rev-vdW-DF2 gives the reaction Mo(cyclo[CCHCHCHCHCH])(C6H6)* → Mo(C6H6)* + cyclo[CCHCHCHCHCH]* on Si-terminated tetragonal MoSi2(112) (remark: this method missed its lab check; the path may rise further; only an estimate, as no saddle converged) an activation barrier from the adsorbed reactant of 0.69 eV.
r2SCAN+rVV10//rev-vdW-DF2 gives BH2OC(CF3)(CHC(CF3)(O))* → BHOC(CF3)(CHC(CF3)(O))* + H* on Ir(111) (remark: the same calculation in rev-vdW-DF2 missed its lab check; a bond is so stretched that an adsorbate may be little more than its pieces; the saddle has no imaginary mode on a rigid slab; the barrier may be too low, as DFT didn't follow the whole path; the barrier may be far too high, as the path may not begin at the reactant's lowest pose) an activation barrier from the adsorbed reactant of 0.36 eV.
RPBE//rev-vdW-DF2 gives CH2CNHC(ads) → CH2CNC(ads) + H(ads) on the Ni(111) surface an activation barrier from the adsorbed reactant of 1.22 eV.
RPBE//rev-vdW-DF2 predicts that MoO2Cl2* dissociation to MoOCl2* + O* on H/Mo(321) with 10.8 H atoms/nm² (1.11 nm² cell) (remark: a pose with a barely broken bond is lower; an adsorbed state may be short-lived; it may split as it lands; the layer rearranges into a higher form than its reference, and a lower one may exist) has an activation barrier from the adsorbed reactant of 0.35 eV.
rev-vdW-DF2 predicts that AlHCl(ads) → AlH(ads) + Cl(ads) on the Cu(111) surface (remark: this method missed its lab check) has an activation barrier from the adsorbed reactant of 0.47 eV.
optB88-vdW//rev-vdW-DF2 predicts that the reaction TiF* → Ti* + F* on Si/Ti-terminated C54-TiSi2(131) (axes a < b < c) (remark: the same calculation in rev-vdW-DF2 missed its lab check) has an activation barrier from the adsorbed reactant of 1.22 eV.
r2SCAN+rVV10//rev-vdW-DF2 predicts that SiHF3(ads) → SiF3(ads) + H(ads) on the Rh(211) surface (remark: the same calculation in rev-vdW-DF2 missed its lab check; the path may rise further; it probably has a faster way to split; only an estimate, as no saddle converged; the slab's lower magnetic state isn't used) has an activation barrier from the adsorbed reactant of 0.07 eV and an energy of the transition state relative to the gas-phase reactant of -0.31 eV.
r2SCAN+rVV10//rev-vdW-DF2 predicts that the reaction H2O* → OH* + H* on Co/Si-terminated CoSi2(110) (remark: the same calculation in rev-vdW-DF2 missed its lab check) has an activation barrier from the adsorbed reactant of 0.59 eV and an energy of the transition state relative to the gas-phase reactant of -0.04 eV.
rev-vdW-DF2 gives scission of surface-bound RuH2(PF3) into surface-bound RuH2 and PF3 on Ru(0001) (remark: this method missed its lab check; an earlier saddle may be higher) an activation barrier from the adsorbed reactant of 0.14 eV.
RPBE//rev-vdW-DF2 predicts that SiF2_ads → SiF_ads + F_ads on silicon-terminated NiSi2(111) has an activation barrier from the adsorbed reactant of 0.71 eV and an energy of the transition state relative to the gas-phase reactant of -0.38 eV.
RPBE//rev-vdW-DF2 predicts that the elementary step W(OH)* + * → WO* + H* on tetragonal WSi2(112) with Si termination (remark: the barrier may be too low, as DFT didn't follow the whole path) has an activation barrier from the adsorbed reactant of 1.22 eV.
rev-vdW-DF2 predicts that the reaction Ru(cyclo[CCHCHCHCHCH])(chd)* → Ru(chd)* + cyclo[CCHCHCHCHCH]* on Al-terminated RuAl(100) (chd: 1,3-cyclohexadiene) (remark: this method missed its lab check; the saddle has no imaginary mode on a rigid slab) has an activation barrier from the adsorbed reactant of 0.87 eV.
optB88-vdW//rev-vdW-DF2 predicts that the reaction Al(C2H5)3* → Al(C2H5)2* + C2H5* on Al/Ni-terminated NiAl(110) precovered with 6.4 CO per nm² (0.94 nm² cell) (remark: the same calculation in rev-vdW-DF2 missed its lab check on clean surfaces' barriers; the saddle has no imaginary mode on a rigid slab) has an activation barrier from the adsorbed reactant of 0.41 eV and an energy of the transition state relative to the gas-phase reactant of -0.59 eV.
rev-vdW-DF2 predicts that the dissociation of adsorbed CH3CHCHC(CH3)O into adsorbed CH3CCHC(CH3)O and H on the Al/Sc-terminated Al3Sc(111) surface (remark: this method missed its lab check) has an activation barrier from the adsorbed reactant of 0.90 eV and an energy of the transition state relative to the gas-phase reactant of -1.35 eV.
RPBE//rev-vdW-DF2 predicts that the reaction Al(N(CH3)2)(iPr-amd)* → Al(iPr-amd)* + N(CH3)2* on Al/Co-terminated CoAl(110) (iPr-amd: N,N'-diisopropylacetamidinate) has an activation barrier from the adsorbed reactant of 0.87 eV.
optB88-vdW//rev-vdW-DF2 predicts that Ta(NH)Br5(ads) → Ta(NH)Br4(ads) + Br(ads) on ε-TaN(10-11) (N termination) (remark: the same calculation in rev-vdW-DF2 missed its lab check) has an activation barrier from the adsorbed reactant of 0.02 eV.
optB88-vdW//rev-vdW-DF2 predicts that the dissociation of adsorbed CHOH into adsorbed COH and H on the Al/Rh-terminated RhAl(110) surface (remark: the same calculation in rev-vdW-DF2 missed its lab check) has an activation barrier from the adsorbed reactant of 0.78 eV.